| Formula | Space group | Case | Functional | Remark | Result |
|---|---|---|---|---|---|
| half-Heusler HfPdSn | - | - | GW (G0W0@r2SCAN) | - | computed E$_{gap}$ 0.54 eV |
| SiAs$_{4}$Te$_{7}$ | No. 164 | holes | HSE06+SOC | - | thermopower S with 1e+18 carriers/cm³ at 600 K -40 uV/K; thermopower S with 1e+19 carriers/cm³ at 600 K 64 uV/K |
| PbFI/BiClTe vdW heterojunction | - | - | HSE06 with a spin-orbit shift | - | computed E$_{g}$(BiClTe) 1.337 eV; computed E$_{g}$(PbFI) 2.692 eV |
| Tl$_{6}$TeO$_{12}$ | No. 148 | - | HSE06+SOC | The holes are so heavy that they may hop rather than move in bands, which the calculation assumes | n$_{i}$(900 K) 8.7e+17 cm⁻³ |
| ZrOTe | No. 129 | niobium atom occupying a zirconium lattice site (NbZr) | r2SCAN+rVV10 with HSE06 band edges | - | (+1/0) thermodynamic transition level above the valence band edge 0.18 eV; (+1/0) thermodynamic transition level below the conduction band edge 1.11 eV |
| ZnGeP$_{2}$(101)/CuAlSe$_{2}$(101) stack, lattice match 2 | - | - | r2SCAN+rVV10 with HSE06 band edges | this method missed its lab check | valence-band edge of ZnGeP$_{2}$ above that of CuAlSe$_{2}$ 0.40 eV; conduction-band edge of ZnGeP$_{2}$ above that of CuAlSe$_{2}$ -0.04 eV |
| H-phase Ti$_{2}$CS | - | - | r2SCAN+SOC | The undoped crystal's own electrons and holes change the coefficient by 10 μV/K or more up to 10²¹ per cm³ at 300 K, up to 10²¹ at 600 K and up to 10²¹ at 900 K, and the second set's often at heavier doping and lower temperature too. Those values hang on the overlap, and on giving electrons and holes the same relaxation time. r2SCAN can close a real gap | thermopower of the undoped material at 300 K assuming DOS-proportional scattering -2 uV/K; thermopower of the undoped material at 600 K assuming DOS-proportional scattering -2 uV/K; thermopower of the undoped material at 900 K assuming DOS-proportional scattering 0 uV/K |
| aluminum monotelluride | No. 194 | holes | HSE06+SOC | - | maximum power factor divided by relaxation time at 900 K 20 ×10¹⁰ W/(m K² s) |
| rubidium indium pyrophosphate | No. 14 | at 300 K | r2SCAN | - | lattice contribution to the thermal conductivity parallel to a 0.86 W/m·K; κ$_{L}$ along b 0.91 W/m·K; κ$_{L}$,c 1.1 W/m·K |
| Sc$_{2}$MgAu$_{2}$Zn$_{2}$Al | No. 115 | 197Au Mössbauer spectrum | r2SCAN | - | Au quadrupole splitting 0.24 mm/s; EFG tensor eigenvalue V$_{zz}$ for Au 2.17 ×10²¹ V/m²; EFG asymmetry parameter η at the Au site 0.38 |
| beta-AgVO3 | Cm | interstitial V | r2SCAN with HSE06 band edges | - | ZPL energy for electron capture by the +3 charge state 1.63 eV; lattice relaxation energy for electron capture by the +3 charge state 0.33 eV; mean phonon energy E$_{ph}$ for capture of an electron by the +3 charge state 76 meV; emission maximum assuming radiative electron capture by a center of charge +3 1.30 eV; emission FWHM at 300 K for electron capture in charge state +3 0.39 eV |
| CaIrGe | No. 129 | - | r2SCAN | - | EFG tensor eigenvalue V$_{zz}$ for Ir 6.87 ×10²¹ V/m²; EFG asymmetry parameter η at the Ir site 0.00 |
| Sr$_{6}$GaN$_{5}$ | No. 193 | - | r2SCAN | - | hole polaron effective mass 5.1 m_e |
| BaOs$_{2}$F$_{12}$ | No. 2 | - | r2SCAN+rVV10 | - | Os quadrupolar coupling constant C$_{Q}$ (absolute value) 54.8 MHz; highest Os NQR frequency 29.3 MHz |
| InP with an a-Sc$_{2}$O$_{3}$ overlayer | - | - | r2SCAN | a learned potential made the glass; this method failed its lab check | density of the dielectric 3.718 g/cc; optical permittivity of the dielectric 4.258 |
| HfB$_{12}$(111) on Mg$_{3}$Sb$_{2}$(0001) | - | - | r2SCAN+rVV10 | this method failed a lab check: work of separation | work of interfacial separation 1.60 J/m^2 |
| Ba$_{3}$CaAm$_{2}$O$_{9}$ | No. 164 | - | r2SCAN shifted to the HSE06 gap | - | optical absorption edge at 10 μm⁻¹ (direct transitions only) 3.50 eV |
| ScZrIn$_{2}$ | No. 65 | - | r2SCAN | - | Néel transition temperature 116 K; mean-field critical temperature 280 K; θ$_{CW}$ 237 K |
| Ba2Au4In2Al | I4/mmm | 197Au Mössbauer spectrum | r2SCAN | - | Au quadrupole splitting -2.93 mm/s; EFG tensor eigenvalue V$_{zz}$ for Au -27.4 ×10²¹ V/m²; EFG asymmetry parameter η at the Au site 0.25 |
| SrAgTeF | No. 129 | - | HSE06+SOC | - | n$_{i}$(900 K) 1.6e+14 cm⁻³ |
| Pb$_{4}$V$_{2}$O$_{4}$(Se$_{2}$O$_{5}$)(SeO$_{3}$)$_{4}$ | No. 43 | on the r2SCAN structure | G0W0@PBE | - | computed E$_{gap}$ 4.19 eV |
| CuNiSe$_{2}$ | No. 7 | - | r2SCAN+SOC | - | MAE density 0.038 MJ/m³; magnetic anisotropy ΔE 0.016 meV per magnetic atom |
| CuGa$_{3}$As$_{2}$Te$_{2}$ | No. 115 | - | GW (G0W0@r2SCAN) | - | computed lowest direct bandgap 0.98 eV; computed fundamental gap including spin–orbit effects 0.86 eV; computed minimum direct band gap with spin-orbit coupling 0.86 eV |
| Y$_{5}$Tl$_{3}$ | No. 193 | - | r2SCAN | - | Re ε$_{r}$ at 633 nm wavelength -0.03 |
| K2Au2Se3 | C2/c | 197Au Mössbauer spectrum | r2SCAN+rVV10 | - | Au quadrupole splitting -5.28 mm/s; EFG tensor eigenvalue V$_{zz}$ for Au -49.8 ×10²¹ V/m²; EFG asymmetry parameter η at the Au site 0.02 |
| BiInSe$_{3}$ | No. 160 | - | r2SCAN+rVV10 and r2SCAN | - | hole polaron effective mass 0.73 m_e |
| Ba$_{6}$Au$_{2}$Ga | No. 69 | - | r2SCAN+rVV10 | - | density of states at the Fermi level with spin-orbit coupling 0.76 per eV per atom |
| Ca$_{3}$BiN(110)/Sr$_{3}$SiO(100) stack | - | - | r2SCAN+rVV10 with HSE06 band edges | this method missed its lab check | valence-band edge of Ca$_{3}$BiN above that of Sr$_{3}$SiO 0.12 eV |
| V$_{4}$CuAuC$_{2}$ | No. 187 | - | r2SCAN | - | Au quadrupolar coupling constant C$_{Q}$ (absolute value) 247 MHz; highest Au NQR frequency 123 MHz; EFG tensor eigenvalue V$_{zz}$ for C 0.05 ×10²¹ V/m² |
| a-SiO$_{2}$ with a W$_{3}$Co overlayer | - | - | r2SCAN | a learned potential made the glass | unrelaxed work of separation 1.533 J/m^2 |
| Pb$_{2}$(C$_{2}$O$_{4}$)Cl$_{2}$ | No. 12 | holes | HSE06+SOC | - | maximum power factor divided by relaxation time at 300 K 24 ×10¹⁰ W/(m K² s); maximum power factor divided by relaxation time at 600 K 47 ×10¹⁰ W/(m K² s); maximum power factor divided by relaxation time at 900 K 55 ×10¹⁰ W/(m K² s) |
| CrCo2Rh | I-4m2 | - | r2SCAN+SOC | - | m$_{orb}$(Rh) for M ∥ c 0.047 μB; Rh orbital magnetic moment (spin quantization axis along a) 0.048 μB |